We ran LC-ωPBE-D3(BJ)/SMD//B3LYP-D4 on the reaction of the F⁻ anion with the silicon nitride model compound Si(NH2)3-NHSi(OH)3 to break the Si–N bond under aqueous conditions (extra explicit waters: 3, etchant: 1 M, mechanism: associative) (remark: this method missed its lab check; in ωB97M-V/SMD it lies below a neighboring minimum, so is no barrier from that side) and found that its relative Gibbs energy of TS2 (hydrogen transfer, 25 °C, separated reactants as zero) is 43.4 kJ/mol and its Gibbs free energy change at 25 °C from the separated reactants to transition state 4 (H-transfer step) is 33.8 kJ/mol.
We ran optB88-vdW//r²SCAN+rVV10 on the reaction Ru(tmm)(CO)3 → Ru(tmm)(CO)2* + CO* (Ru(tmm)(CO)3 = tricarbonyl(trimethylenemethane)ruthenium) at a full inhibitor layer of trimethoxy(propyl)silane (bound by Si(nPr)(OMe)3 → SiC6H15O3* + ½ H2; 1.9 per nm²) on pristine Ru(0001) (cell footprint 1.57 nm²) (remark: not checked against measurements; the inhibitors move aside, over an unknown barrier) and found that its reaction energy to the adsorbed products, relative to the separated reactants is -1.45 eV.
When a Si atom (bonded to 4 Si at 2.34 to 2.35 Å; 2.6 Å from the defect's centre; 8.8 Å into the Si from the interface) at interstitial H (charge -1; 8.9 Å into the Si from the interface) in a stack of SiO2/Si(001) stack (structure 3) is calculated with HSE06 ΔSCF (remark: atoms' shifts narrowly missed their lab check; one small model of the interface; the frozen core made Si's shifts 12% too large in test molecules), the Si 2p chemical shift relative to the same atom in the absence of the defect is -0.62 eV.
When the acid-hydrolytic rupture of the Si–N linkage of Si(NH2)2F-NHSiH3 (a molecular model of silicon nitride) by H3O⁺ in aqueous media (extra explicit waters: 3, etchant: 1 M, mechanism: associative) is calculated with ωB97M-V/SMD//B3LYP-D4 (remark: this method missed its lab check), the relative electronic energy of intermediate 3 (adduct, separated reactants as zero) is -152.7 kJ/mol, the electronic energy of the fourth transition state relative to the separated reactants (Si-O forms) is -124.5 kJ/mol, the E_rel of intermediate 4 (adduct, electronic energy, zero at isolated reactants) is -142.9 kJ/mol, the electronic energy of the fifth transition state relative to the separated reactants (3 H transfers) is -117.0 kJ/mol, the ΔE_elec(separated reactants → adduct IM5) is -189.5 kJ/mol and the electronic energy of the sixth transition state relative to the separated reactants (Si-N breaks) is -156.1 kJ/mol.
We ran RPBE on Mn hopping along the Cu/TiN coincidence interface (Cu(111) ∥ TiN(111), Ti-terminated) (4:3 supercell match, relative rotation 30°, with the strain (-2.4% and -2.4%) applied to TiN) (remark: the same calculation in r2SCAN missed its lab check; an idealized interface) and found that its activation energy for diffusion along [-101] (including any defect formation energy) is 1.28 eV and its activation energy for diffusion along [1-21] (including any defect formation energy) is 1.28 eV.
We ran r²SCAN on cubic nickel monoaluminide (Pm-3m, cubic) (uniaxial deformation normal to the (111) planes, Poisson effect suppressed) (remark: not checked against measurements; in r2SCAN an instability sets in before the peak) and found that its uniaxial-strain ideal strength σ_ideal at the first Cauchy stress maximum is 29.8 GPa, its ε_eng at peak tensile stress is 27 % and its ratio of theoretical strength to longitudinal modulus is 0.084.
When gaseous HfCp(NMe2)3 (name: (cyclopentadienyl)tris(dimethylamido)hafnium) is calculated with ωB97X-D3(BJ), the shortest Hf–C bond length (central atom to ligand) is 2.514 Å, the center-to-ligand d_max(Hf–C) is 2.556 Å, the shortest Hf–N bond length (central atom to ligand) is 2.050 Å, the center-to-ligand d_max(Hf–N) is 2.061 Å, the minimum angle between the Hf–Cp and Hf–N axes is 111 degrees and the θ_max(Cp–Hf–N) is 117 degrees.
When the second intermediate in the aqueous cleavage of the Si-N bond of SiH-NH at a corner of the cage Si4(NH)6, whose other corners bear H (a cluster model of silicon nitride) by F⁻ (3 further explicit waters, etchant at 1 mol/L, associative path; at this point: adduct) is calculated with ωB97M-V/SMD//B3LYP-D4, the WBI of the Si–N bond to the leaving group is 0.35, the partial charge on the central Si from IAO population analysis is 1.53 e, the IAO charge q(N) of the leaving atom is -0.98 e and the Wiberg bond index (WBI) for the new Si-F bond is 0.49.
When the gas-phase dissociative electron attachment e⁻ + ScCl2(NHMe) → ScCl2 + NHMe⁻ is calculated with B2GP-PLYP-D3(BJ)//ωB97X-D3(BJ) (remark: not checked against measurements), the reaction threshold energy from thermochemistry at 0 K is 3.93 eV.
When an unsupported (110) film with a thickness of 1.87 nm, made of cubic tantalum metal (Im-3m, cubic) (decomposed using atomic-sphere projections, conduction along [1-1-1] at 300 K, film of 8 atomic planes) is calculated with r²SCAN, the layer-resolved ballistic conductance fraction (layer 1 from the top) is 13.4 %, the layer-resolved ballistic conductance fraction (layer 2 from the top) is 10.4 %, the layer-resolved ballistic conductance fraction (layer 3 from the top) is 12.9 % and the layer-resolved ballistic conductance fraction (layer 4 from the top) is 13.3 %.
We ran HSE06 on r²SCAN geometries on a Ga atom (bonded to 4 O; 3.10 Å from the defect) at interstitial H (charge -1; as a hydroxyl; nearest metals In at 2.6 Å, Ga at 2.6 Å, Ga at 3.1 Å, In at 3.3 Å and Ga at 3.4 Å) in amorphous InGaZnO4 of low density (5.53 g/cm³) (remark: such values missed their lab check; a learned potential made the glass; metals trap two of the electrons, and in HSE06 such forms are almost never as stable as charge +1) and found that its ⁷¹Ga QCC (C_Q) is 25.9 MHz.
We ran rev-vdW-DF2 on the reaction SiH2(CH3)2* → SiH(CH3)2* + H* on Mo(110) (remark: it probably has a faster way to split) and found that its Si-H separation at the saddle point for the dissociating bond is 1.91 Å, its TS imaginary mode frequency with a frozen slab (absolute value) is 260 1/cm, its Bader charge on the adsorbate in the transition state (net) is -0.57 e and its ΔE_ZPE‡ for the forward reaction is -0.03 eV.